DFT results

At the RPBE//rev-vdW-DF2 level, the (130) surface of ZrSi2 (Cmcm) (outer planes as cut: Zr/Si/Si/Zr at depths of 0.0/0.1/1.0/1.1 Å, axes: 3.7 × 14.8 × 3.7 Å) (remark: not checked against measurements) shows a surface energy (at mid-range chemical potentials) of 1.6 J/m2.

According to HSE06, interstitial O near the interface of amorphous SiO2 on amorphous InGaZnO4 (3.0 Å into the amorphous InGaZnO4 from interface 2, bonded to 1 In + 1 O at charge +1, bonded to 3 In at charge -2) (remark: one site in one model; the glass itself may hold the carrier; includes a wider rearrangement of the stack; not converged with the cell's size; its depth differs with its charge; this method missed its lab check; includes rebonding) has a mass-weighted displacement ΔQ between the charge states (0/-2) of 27.4 amu^½ Å.

According to optB88-vdW//r2SCAN+rVV10, the reaction F* + RuO4 → RuO4F* (bound by one of its O in the place of that F) on a-SiO2 with 4.1 F/nm² (cell footprint 1.45 nm²) (remark: not checked against measurements; one patch of a glass that a learned potential made; the product is barely a minimum; the slab has a lower form) has a reaction energy (from the separated reactants to the adsorbed products) of 0.92 eV.

At the harmonic transition-state theory on r2SCAN+rVV10//rev-vdW-DF2 level, SiHCl2* → SiHCl* + Cl* on Ni/Si-terminated NiSi(111) (remark: the same calculation in rev-vdW-DF2 missed its lab check on barriers) shows a log10 of the forward rate constant in s⁻¹ (200 °C) of 10.0, a log10 of the forward rate constant in s⁻¹ (300 °C) of 10.4, a log10 of the forward rate constant in s⁻¹ (400 °C) of 10.8 and a log10 of the backward rate constant in s⁻¹ (300 °C, per site at unit coverages) of 4.7.

According to PBEsol, yttrium-doped wurtzite GaN (33.3% of cation sites) ((0001) film, equibiaxial strain +2%, one SQS realization (Ga32Y16N48), single polarization domain) (remark: not checked against measurements) has a piezoelectric constant e33 of 2.24 C/m², a piezoelectric constant e31 of -0.55 C/m², a piezoelectric constant e15 of -0.22 C/m² and a piezoelectric constant e31,f of a clamped film of -1.79 C/m².

According to HSE06, interstitial H near the interface of amorphous HfO2 on amorphous In3GaZn2O8 (7.0 Å into the amorphous In3GaZn2O8 from interface 2, bonded to 1 O at charge +1, bonded to 2 In at charge -1, Fermi level at the VBM of amorphous In3GaZn2O8, against H2 molecules) (remark: one site in one model; its depth differs with its charge; not checked against measurements) has a formation energy (charge -1) of 3.39 eV.

According to HSE06, a F–H defect pair (F_{O}–H_{i}) in alpha-Al2O3 (R-3c) (lowest-energy configuration for each charge state) (remark: not checked against measurements) has a change in formation energy at a hydrostatic volume change of -1.5% (charge -2, Fermi level at the valence band top) of 349 meV, a change in formation energy at a hydrostatic volume change of +1.5% (charge -2, Fermi level at the valence band top) of -355 meV, a change in formation energy at -2% biaxial strain in the (001) plane (charge -2, Fermi level at the valence band top) of 872 meV, a change in formation energy at +2% biaxial strain in the (001) plane (charge -2, Fermi level at the valence band top) of -1352 meV, a change in formation energy at -1% strain under uniaxial stress along [100] in the most favourable orientation (charge -2, Fermi level at the valence band top) of 19 meV and a change in formation energy at +1% strain under uniaxial stress along [100] in the most favourable orientation (charge -2, Fermi level at the valence band top) of -342 meV.

According to transition-state theory with Eckart tunneling on PBE0-D3(BJ)//ωB97X-D3(BJ), the gas-phase abstraction Ni(tmeda)Cl2 + H → Ni(CH3N(CH3)CH2CHN(CH3)CH3)Cl2 + H2 (tmeda: tetramethylethylenediamine) (remark: not checked against measurements; spin-contaminated) has a log10 of the rate constant in cm³ molecule⁻¹ s⁻¹ (100 °C, high-pressure limit) of -16.3, a log10 of the rate constant in cm³ molecule⁻¹ s⁻¹ (200 °C, high-pressure limit) of -15.0, a log10 of the rate constant in cm³ molecule⁻¹ s⁻¹ (300 °C, high-pressure limit) of -14.1 and a log10 of the rate constant in cm³ molecule⁻¹ s⁻¹ (400 °C, high-pressure limit) of -13.4.

According to BEEF-vdW on rev-vdW-DF2 geometries, an ordered monolayer of the thiol C6H6S (R-SH → RS* + ½ H2, R = phenyl) on uncoated TiN(100) substrate (coverage 3.74 molecules nm⁻², 1 per surface cell) (remark: this kind of calculation missed its lab check; such changes were mostly too negative) has a change in work function on coating of 1.00 eV.

According to r2SCAN, H diffusion along the coincidence interface of Rh(111) with Al-terminated α-Al2O3(0001) (matched at 3:1 surface cells, rotated by 30°, Al2O3 strained by -2.2% and -2.2%) (remark: this method missed its lab check; an idealized interface; the cell's two interfaces act on each other across the thin layer) has an activation energy including any defect formation (along [-101]) of 0.29 eV, an activation energy including any defect formation (along [1-21]) of 0.29 eV, an activation energy in the easiest direction minus the bulk's of -0.08 eV and an activation energy in the easiest direction minus the bulk's, plus the segregation energy of -0.09 eV.

According to RPBE, an interstitial F atom (F_{i}) in hexagonal Ru (P6_3/mmc) (remark: not checked against measurements) has a formation energy relative to that of F's most stable site of 1.40 eV.

At the r2SCAN level, a Zr atom (bonded to 6 O at 2.05 to 2.21 Å; 3.5 Å into the monoclinic ZrO2(010) from the electrode's outer plane) in a stack of m-phase ZrO2(010) film between TiN(001) contacts (remark: one small model of the interface; the stack has a lower, rebuilt form; the stack's own moments are left out) shows a Bader charge of Zr (ground state) of 2.63 e and a gain of electrons on the atom with a core hole (in the bands within about 1 eV of the Fermi level) of 0.85.

According to r2SCAN, lanthanum and fluorine co-doped monoclinic Hf0.5Zr0.5O2 (P21/c) with cation-site and anion-site dopant fractions of 6.25% and 3.12% respectively (stress-free, Hf15Zr15La2O62F2 SQS supercell, one configuration) (remark: not checked against measurements) has an energy relative to the polar Pca21 phase of -37.6 meV per formula unit.

At the r2SCAN+rVV10 level, a free-standing (101) film of 6 cation layers cut from polar orthorhombic (Pca21) HfO2 (polar axis c, with 1 × (F⁻ added on the positive face and O replaced by F on the negative face) per 36 Å² cell) (remark: not checked against measurements) shows a spacing between cation layers 1 and 2 (counted from the polarization's positive face) of 1.631 Å, a spacing between cation layers 2 and 3 (counted from the polarization's positive face) of 1.891 Å, a spacing between cation layers 3 and 4 (counted from the polarization's positive face) of 1.734 Å, a spacing between cation layers 4 and 5 (counted from the polarization's positive face) of 1.949 Å and a spacing between cation layers 5 and 6 (counted from the polarization's positive face) of 1.624 Å.

According to RPBE//r2SCAN+rVV10, an inhibitor layer of 3-hexyne (bound by hexyne → C6H9* + H*) on clean (001) surface of C54-type TiSi2 (cell footprint 1.57 nm²) (remark: r2SCAN+rVV10 missed its lab check on layers' densities and losses; the slab has a lower form) has a reaction energy per added molecule (from 0 to 0.6 per nm²) of -0.84 eV, a reaction energy per added molecule (from 0.6 to 1.3 per nm²) of -0.39 eV, a reaction energy per added molecule (from 1.3 to 1.9 per nm²) of -0.10 eV, a reaction energy per added molecule (from 1.9 to 2.6 per nm²) of -0.05 eV and a reaction energy per added molecule (from 2.6 to 3.2 per nm²) of 2.56 eV.

According to HSE06, wurtzite GaN co-doped with Sr (4.17% of cation sites) and Ti (4.17% of cation sites) (stress-free, Ga44Sr2Ti2N48 SQS supercell, one configuration) (remark: not checked against measurements) has a lattice constant a of 3.222 Å and a lattice constant c of 5.213 Å.